Simulation summary

## βII-lithium cobalt silicate
r²SCAN+U results
energy separation to the next valence band of the same spin: 0.03 eV

## K2MnBr4Cl2 in C2/m, monoclinic
r²SCAN+U+rVV10 results
energy separation to the next valence band of the same spin: 0.21 eV

## K4Ni3F10 in I4/mmm, tetragonal
r²SCAN+U results
energy separation to the next valence band of the same spin: 0.00 eV

## Li2Pb3PuS6 in C2/m
r²SCAN results
energy separation to the next valence band of the same spin: 0.16 eV

## CsRbWF6 in P-31c, trigonal
r²SCAN+U results
energy separation to the next valence band of the same spin: 0.00 eV

## Li2MnSnS4 in Pc, monoclinic
r²SCAN results
energy separation to the next valence band of the same spin: 0.00 eV

## Cm2GeCl2 in P-3m1, trigonal
r²SCAN+rVV10 results
energy separation to the next valence band of the same spin: 0.01 eV

## wurtz-kesterite Ag2FeSiS4
r²SCAN results
energy separation to the next valence band of the same spin: 0.00 eV

## Cs2EuP4O12 in I-4, tetragonal
r²SCAN results
energy separation to the next valence band of the same spin: 0.02 eV

## CsCdPdF6 in Imma, orthorhombic
r²SCAN results
energy separation to the next valence band of the same spin: 0.00 eV

## Cm2O2Se in P-3m1, trigonal
r²SCAN results
energy separation to the next valence band of the same spin: 0.00 eV

## TlAgScCl6 in C2, monoclinic
r²SCAN+rVV10 results
energy separation to the next valence band of the same spin: 0.09 eV

## ScTiV2O6 in R3
r²SCAN+U results
energy separation to the next valence band of the same spin: 0.00 eV

## Li2MnSnBr6 in R3, rhombohedral
r²SCAN+U+rVV10 results
energy separation to the next valence band of the same spin: 0.11 eV

## SnV4S8 in F-43m, cubic
r²SCAN results
energy separation to the next valence band of the same spin: 0.00 eV

## C8H10Cu2F4N4O2 in P21/c
r²SCAN+rVV10 results
energy separation to the next valence band of the same spin: 0.19 eV

## K2Mn(OH)6 in R-3
r²SCAN+U results
energy separation to the next valence band of the same spin: 0.00 eV

## Os2OBr8 in C2/m
r²SCAN+rVV10 results
energy separation to the next valence band of the same spin: 0.07 eV

## GaV2O5 in C2/c, monoclinic
r²SCAN+U results
energy separation to the next valence band of the same spin: 0.29 eV

## Zn3Fe2Al4O12 in C2/m, monoclinic
r²SCAN+U results
energy separation to the next valence band of the same spin: 0.01 eV

## Cr3Cl5F in Cmmm
r²SCAN+U+rVV10 results
energy separation to the next valence band of the same spin: 0.00 eV

## La3Tc2O10 in C2/m, monoclinic
r²SCAN results
energy separation to the next valence band of the same spin: 0.67 eV

## C9H10CeNO12 in P-1
r²SCAN+rVV10 results
energy separation to the next valence band of the same spin: 2.90 eV

## CsRbCuF4 in Cmcm
r²SCAN results
energy separation to the next valence band of the same spin: 0.69 eV

## Ra2SrRhO6 in Fm-3m, cubic
r²SCAN results
energy separation to the next valence band of the same spin: 0.05 eV

## K3Bi3US8 in R-3m, rhombohedral
r²SCAN+rVV10 results
energy separation to the next valence band of the same spin: 0.01 eV

## γ-LiV2O5
r²SCAN+U results
energy separation to the next valence band of the same spin: 0.00 eV

## Na3Ca2UO6 in C2/m, monoclinic
r²SCAN+U results
energy separation to the next valence band of the same spin: 1.48 eV
splitting between the highest spin-up and highest spin-down valence states: 1.40 eV

## BaGdCuO2(BO3) in P4bm, tetragonal
r²SCAN results
energy separation to the next valence band of the same spin: 0.98 eV

## sodium iron trifluoride in Cmcm, orthorhombic
r²SCAN+U results
energy separation to the next valence band of the same spin: 1.81 eV

## Ba2MnTiO6 in Fm-3m, cubic
r²SCAN+U results
energy separation to the next valence band of the same spin: 0.00 eV

## Rb2YPuTe4 in P2/m
r²SCAN+rVV10 results
energy separation to the next valence band of the same spin: 0.08 eV